Relaxed structures from a DFT study of these cases:
- a bilayer of α-In2Se3-type In2S3 (fourfold side down) on α-In2Se3-type In2S3 (fourfold side up) in AcBbA BcCaB stacking; under a vertical pressure of 2 GPa, sites lettered from the bottom, anions in capitals
- a bilayer of α-In2Se3-type In2S3 (fourfold side down) on α-In2Se3-type In2S3 (fourfold side up) midway between AcBbA BcCaB and AcBbA CaAbC stacking; under a vertical pressure of 2 GPa, sites lettered from the bottom, anions in capitals
- a bilayer of α-In2Se3-type In2S3 (fourfold side down) on α-In2Se3-type In2S3 (fourfold side up) in AcBbA AbBcA stacking; under a vertical pressure of 2 GPa, sites lettered from the bottom, anions in capitals
- a bilayer of α-In2Se3-type In2S3 (fourfold side down) on α-In2Se3-type In2S3 (fourfold side up) sliding from AcBbA BcCaB to AcBbA CaAbC stacking; under a vertical pressure of 2 GPa, sites lettered from the bottom, anions in capitals

They can include metastable forms, forms that only their symmetry keeps from distorting, and reference structures, such as a clean host or a free molecule. Many lattices were held, and may come from another functional.

A free-standing sheet (4 In and 6 S atoms), relaxed in r2SCAN+rVV10 under a vertical pressure of 2 GPa:
10
Lattice="3.3495 -1.9338 0 3.3495 1.9338 0 0 0 30" pbc="T T F"
S 0 0 6.975
In 4.466 0 8.16
S 2.233 0 9.769
In 2.233 0 12.141
S 0 0 13.271
S 0 0 16.729
In 2.233 0 17.859
S 2.233 0 20.231
In 4.466 0 21.84
S 0 0 23.025

A free-standing sheet (4 In and 6 S atoms), relaxed in r2SCAN+rVV10 with the layers' lateral shift held under a vertical pressure of 2 GPa:
10
Lattice="3.3495 -1.9338 0 3.3495 1.9338 0 0 0 30" pbc="T T F"
S 0.933 0 7.599
In 5.435 0 8.772
S 2.824 0 10.544
In 0.978 0 12.342
S 5.46 0 13.507
S 1.032 0 16.247
In 3.261 0 17.37
S 3.392 0 19.738
In 5.649 0 21.348
S 1.18 0 22.533

A free-standing sheet (4 In and 6 S atoms), relaxed in r2SCAN+rVV10 under a vertical pressure of 2 GPa:
10
Lattice="3.3495 -1.9338 0 3.3495 1.9338 0 0 0 30" pbc="T T F"
S 0 0 7.332
In 4.466 0 8.517
S 2.233 0 10.125
In 2.233 0 12.497
S 0 0 13.621
S 2.233 0 16.38
In 4.466 0 17.503
S 4.466 0 19.874
In 0 0 21.483
S 2.233 0 22.668

A free-standing sheet (4 In and 6 S atoms), relaxed in r2SCAN+rVV10 with the layers' lateral shift held under a vertical pressure of 2 GPa:
10
Lattice="3.3495 -1.9338 0 3.3495 1.9338 0 0 0 30" pbc="T T F"
S 0.901 0 7.698
In 5.402 0 8.871
S 2.814 0 10.635
In 1.012 0 12.451
S 5.501 0 13.615
S 1.466 0 16.403
In 3.706 0 17.57
S 5.65 0 19.338
In 1.584 0 21.123
S 3.783 0 22.295

A free-standing sheet (4 In and 6 S atoms), relaxed in r2SCAN+rVV10 with the layers' lateral shift held under a vertical pressure of 2 GPa:
10
Lattice="3.3495 -1.9338 0 3.3495 1.9338 0 0 0 30" pbc="T T F"
S 6.678 0 7.27
In 4.444 0 8.455
S 2.214 0 10.064
In 2.267 0 12.435
S 0.027 0 13.561
S 3.376 0 16.439
In 5.617 0 17.565
S 5.564 0 19.936
In 1.095 0 21.545
S 3.329 0 22.73

A free-standing sheet (4 In and 6 S atoms), relaxed in rev-vdW-DF2 under a vertical pressure of 2 GPa:
10
Lattice="3.3693 -1.9453 0 3.3693 1.9453 0 0 0 31" pbc="T T F"
S 0 0 7.454
In 4.492 0 8.656
S 2.246 0 10.258
In 2.246 0 12.651
S 0 0 13.8
S 0 0 17.2
In 2.246 0 18.349
S 2.246 0 20.742
In 4.492 0 22.344
S 0 0 23.546

A free-standing sheet (4 In and 6 S atoms), relaxed in rev-vdW-DF2 with the layers' lateral shift held under a vertical pressure of 2 GPa:
10
Lattice="3.3693 -1.9453 0 3.3693 1.9453 0 0 0 31" pbc="T T F"
S 0.94 0 8.096
In 5.469 0 9.285
S 2.839 0 11.061
In 0.982 0 12.86
S 5.494 0 14.046
S 1.041 0 16.702
In 3.284 0 17.844
S 3.41 0 20.233
In 5.681 0 21.836
S 1.185 0 23.038

A free-standing sheet (4 In and 6 S atoms), relaxed in rev-vdW-DF2 under a vertical pressure of 2 GPa:
10
Lattice="3.3693 -1.9453 0 3.3693 1.9453 0 0 0 31" pbc="T T F"
S 0 0 7.82
In 4.492 0 9.022
S 2.246 0 10.624
In 2.246 0 13.016
S 0 0 14.16
S 2.246 0 16.841
In 4.492 0 17.984
S 4.492 0 20.375
In 0 0 21.977
S 2.246 0 23.179

A free-standing sheet (4 In and 6 S atoms), relaxed in rev-vdW-DF2 with the layers' lateral shift held under a vertical pressure of 2 GPa:
10
Lattice="3.3693 -1.9453 0 3.3693 1.9453 0 0 0 31" pbc="T T F"
S 0.904 0 8.203
In 5.433 0 9.393
S 2.828 0 11.16
In 1.018 0 12.98
S 5.54 0 14.164
S 1.467 0 16.856
In 3.722 0 18.044
S 5.687 0 19.81
In 1.598 0 21.601
S 3.811 0 22.789

A free-standing sheet (4 In and 6 S atoms), relaxed in rev-vdW-DF2 with the layers' lateral shift held under a vertical pressure of 2 GPa:
10
Lattice="3.3693 -1.9453 0 3.3693 1.9453 0 0 0 31" pbc="T T F"
S 6.718 0 7.754
In 4.471 0 8.957
S 2.227 0 10.559
In 2.281 0 12.951
S 0.026 0 14.097
S 3.395 0 16.903
In 5.65 0 18.049
S 5.596 0 20.441
In 1.102 0 22.043
S 3.349 0 23.246

A free-standing sheet (4 In and 6 S atoms), relaxed in optB86b-vdW under a vertical pressure of 2 GPa:
10
Lattice="3.3621 -1.9411 0 3.3621 1.9411 0 0 0 31" pbc="T T F"
S 0 0 7.451
In 4.483 0 8.656
S 2.241 0 10.258
In 2.241 0 12.649
S 0 0 13.802
S 0 0 17.198
In 2.241 0 18.351
S 2.241 0 20.742
In 4.483 0 22.344
S 0 0 23.549

A free-standing sheet (4 In and 6 S atoms), relaxed in optB86b-vdW with the layers' lateral shift held under a vertical pressure of 2 GPa:
10
Lattice="3.3621 -1.9411 0 3.3621 1.9411 0 0 0 31" pbc="T T F"
S 0.941 0 8.096
In 5.458 0 9.287
S 2.845 0 11.062
In 0.972 0 12.854
S 5.473 0 14.043
S 1.017 0 16.701
In 3.252 0 17.847
S 3.417 0 20.233
In 5.685 0 21.836
S 1.198 0 23.041

A free-standing sheet (4 In and 6 S atoms), relaxed in optB86b-vdW under a vertical pressure of 2 GPa:
10
Lattice="3.3621 -1.9411 0 3.3621 1.9411 0 0 0 31" pbc="T T F"
S 0 0 7.816
In 4.483 0 9.021
S 2.241 0 10.623
In 2.241 0 13.012
S 0 0 14.16
S 2.241 0 16.841
In 4.483 0 17.987
S 4.483 0 20.377
In 0 0 21.979
S 2.241 0 23.183

A free-standing sheet (4 In and 6 S atoms), relaxed in optB86b-vdW with the layers' lateral shift held under a vertical pressure of 2 GPa:
10
Lattice="3.3621 -1.9411 0 3.3621 1.9411 0 0 0 31" pbc="T T F"
S 0.907 0 8.206
In 5.425 0 9.398
S 2.834 0 11.164
In 1.007 0 12.976
S 5.517 0 14.163
S 1.46 0 16.856
In 3.711 0 18.047
S 5.687 0 19.809
In 1.591 0 21.595
S 3.801 0 22.786

A free-standing sheet (4 In and 6 S atoms), relaxed in optB86b-vdW with the layers' lateral shift held under a vertical pressure of 2 GPa:
10
Lattice="3.3621 -1.9411 0 3.3621 1.9411 0 0 0 31" pbc="T T F"
S 6.699 0 7.75
In 4.456 0 8.955
S 2.219 0 10.557
In 2.283 0 12.947
S 0.033 0 14.096
S 3.395 0 16.904
In 5.645 0 18.053
S 5.581 0 20.443
In 1.094 0 22.045
S 3.337 0 23.25

A free-standing sheet (4 In and 6 S atoms), relaxed in LDA under a vertical pressure of 2 GPa:
10
Lattice="3.3121 -1.9122 0 3.3121 1.9122 0 0 0 30" pbc="T T F"
S 0 0 7.073
In 4.416 0 8.261
S 2.208 0 9.832
In 2.208 0 12.193
S 0 0 13.33
S 0 0 16.67
In 2.208 0 17.807
S 2.208 0 20.168
In 4.416 0 21.739
S 0 0 22.927

A free-standing sheet (4 In and 6 S atoms), relaxed in LDA with the layers' lateral shift held under a vertical pressure of 2 GPa:
10
Lattice="3.3121 -1.9122 0 3.3121 1.9122 0 0 0 30" pbc="T T F"
S 0.93 0 7.747
In 5.377 0 8.92
S 2.82 0 10.663
In 0.947 0 12.416
S 5.382 0 13.594
S 1.016 0 16.146
In 3.221 0 17.277
S 3.357 0 19.636
In 5.589 0 21.205
S 1.17 0 22.396

A free-standing sheet (4 In and 6 S atoms), relaxed in LDA under a vertical pressure of 2 GPa:
10
Lattice="3.3121 -1.9122 0 3.3121 1.9122 0 0 0 30" pbc="T T F"
S 0 0 7.455
In 4.416 0 8.643
S 2.208 0 10.214
In 2.208 0 12.575
S 0 0 13.71
S 2.208 0 16.291
In 4.416 0 17.425
S 4.416 0 19.786
In 0 0 21.356
S 2.208 0 22.545

A free-standing sheet (4 In and 6 S atoms), relaxed in LDA with the layers' lateral shift held under a vertical pressure of 2 GPa:
10
Lattice="3.3121 -1.9122 0 3.3121 1.9122 0 0 0 30" pbc="T T F"
S 6.528 0 7.454
In 4.316 0 8.643
S 2.143 0 10.216
In 2.342 0 12.569
S 0.128 0 13.705
S 2.527 0 16.304
In 4.728 0 17.439
S 5.089 0 19.775
In 0.733 0 21.353
S 2.932 0 22.541

A free-standing sheet (4 In and 6 S atoms), relaxed in LDA with the layers' lateral shift held under a vertical pressure of 2 GPa:
10
Lattice="3.3121 -1.9122 0 3.3121 1.9122 0 0 0 30" pbc="T T F"
S 6.596 0 7.387
In 4.386 0 8.576
S 2.183 0 10.146
In 2.254 0 12.506
S 0.037 0 13.642
S 3.349 0 16.358
In 5.566 0 17.494
S 5.495 0 19.854
In 1.074 0 21.424
S 3.284 0 22.613

A free-standing sheet (4 In and 6 S atoms), relaxed in r2SCAN+rVV10 with the layers' lateral shift held under a vertical pressure of 2 GPa:
10
Lattice="3.3495 -1.9338 0 3.3495 1.9338 0 0 0 30" pbc="T T F"
S 3.262 1.767 7.292
In 4.373 -0.175 8.477
S 2.167 -0.113 10.094
In 2.363 0.233 12.436
S 3.465 -1.712 13.564
S 3.465 0.261 16.436
In 5.712 0.25 17.564
S 5.516 0.597 19.906
In 4.373 -1.275 21.523
S 3.262 0.65 22.708
